When HfSi2 (Cmcm) is measured, the band gap is 0 eV (metallic, no gap). According to PBEsol, HfSi2 (space group P21/m) has a calculated E<sub>gap</sub> of 0.0 eV. According to r2SCAN+D3(BJ), the (0001) face of Ca<sub>3</sub>Sn (space group P6<sub>3</sub>/mmc) (8.3 Å film) has a calculated E<sub>gap</sub> of 0.0 eV.